Q: What does HSE06 ΔSCF give for an Al atom (bonded to 1 F at 1.78 Å and 4 O at 1.79 to 2.04 Å; bonded to the added F; 2.8 Å into the amorphous Al2O3 from the interface) at a regular As-As bond with added F (charge -1; 0.2 Å into the In0.5Ga0.5As from the interface) in a stack of Al2O3-covered, arsenic-terminated In0.5Ga0.5As(001) (remark: atoms' shifts narrowly missed their lab check; one small model of the interface; the alloy is an ordered stand-in; the passivant doesn't stay bonded at the defect; the frozen core made Al's shifts 12% off in test molecules)?
A: The Al 2p BE shift (reference: mean peak position inside the amorphous Al2O3, defect absent) is -0.06 eV.

Q: What does PBEsol ΔSCF on HSE06 geometries give for an Al atom (bonded to 3 O at 1.67 to 1.78 Å and 1 F at 1.76 Å; bonded to the added F; 1.2 Å into the amorphous Al2O3 from the interface) at an O vacancy with added 2 F (charge 0; 1.8 Å into the amorphous Al2O3 from the interface) in a stack of amorphous SiO2 with an amorphous Al2O3 overlayer (remark: atoms' shifts narrowly missed their lab check; one small model of the interface; includes a wider rearrangement of the stack; the frozen core made Al's shifts 12% off in test molecules)?
A: The Al 2p BE shift (reference: mean peak position inside the amorphous Al2O3, defect absent) is 0.79 eV, the initial-state (IS) core-level shift ΔEIS of Al 2p, with the mean binding energy inside the defect-free amorphous Al2O3 taken as zero is 0.50 eV and the ΔBE(Al 2p), final-state component, w.r.t. avg. BE inside defect-free a-Al2O3 is 0.29 eV.

Q: What does PBEsol ΔSCF on r2SCAN geometries give for the (H_i + O_As) complex in zincblende aluminium arsenide (space group F-43m) (charge 0, atom: Al with 1 H at 1.87 Å, 1 O at 1.96 Å and 3 As at 2.55 to 2.59 Å, 1.9 Å from the defect) (remark: such values missed their lab check, which had only other elements; one k-point can split like atoms by about 0.3 eV)?
A: The change in aluminum 2p binding energy from its perfect-crystal value is 0.85 eV.

Q: What does PBEsol ΔSCF on r2SCAN geometries give for Zn on Al's site next to interstitial Cu in alpha-Al2O3 (space group R-3c) (charge 0, atom: Al with 6 O at 1.78 to 2.17 Å and 1 Cu at 2.17 Å, 2.2 Å from the defect) (remark: such values missed their lab check, which had only other elements)?
A: The change in aluminum 2p binding energy from its perfect-crystal value is -0.29 eV.

Q: What does PBEsol ΔSCF on HSE06 geometries give for an Al atom (bonded to 5 O at 1.80 to 1.90 Å; 2.3 Å from the defect's centre; 0.8 Å into the amorphous Al2O3 from the interface) at an O vacancy (charge 0; at the interface) in a stack of orthorhombic Hf0.5Zr0.5O2(100)/amorphous Al2O3 stack (remark: atoms' shifts narrowly missed their lab check; one small model of the interface; the alloy is an ordered stand-in; the frozen core made Al's shifts 12% off in test molecules)?
A: The Al 2p core-level shift (CLS) referenced to the same atom in the defect-free cell is -0.06 eV, the contribution of initial-state effects to the aluminum 2p XPS shift compared with the same atom without the defect is 0.10 eV and the final-state component of the Al 2p CLS vs. the same atom in the defect-free cell is -0.16 eV.

Task: estimate the r2SCAN ΔSCF on HSE06 geometries result for an Al atom (bonded to 1 O at 1.82 Å, 1 C at 2.04 Å and 2 Al at 2.49 to 2.52 Å; 1.2 Å from the defect's centre; 1.2 Å into the amorphous Al2O3 from the interface at the C face (000-1) of 4H-SiC) at an O vacancy (charge -2; 1.8 Å into the amorphous Al2O3 from the interface at the C face (000-1) of 4H-SiC) in a stack of Al2O3/4H-SiC(0001) stack (remark: atoms' shifts narrowly missed their lab check; one small model of the interface; the frozen core made Al's shifts 12% off in test molecules).
Answer: Al 2p BE shift (reference: mean peak position inside the amorphous Al2O3, defect absent) -4.17 eV

Q: What does HSE06 ΔSCF give for an Al atom (bonded to 3 N at 1.81 Å; 2.4 Å from the defect's centre; 3.4 Å into the Al0.25Ga0.75N from the interface at the N face (000-1) of GaN) at an N vacancy (charge +3; 4.1 Å into the Al0.25Ga0.75N from the interface at the N face (000-1) of GaN) in a stack of epitaxial Al0.25Ga0.75N constrained to the in-plane lattice of its GaN(0001) substrate (remark: atoms' shifts narrowly missed their lab check; one small model of the interface; the alloy is an ordered stand-in; the frozen core made Al's shifts 12% off in test molecules)?
A: The Al 2p core-level shift (CLS) referenced to the same atom in the defect-free cell is 1.82 eV.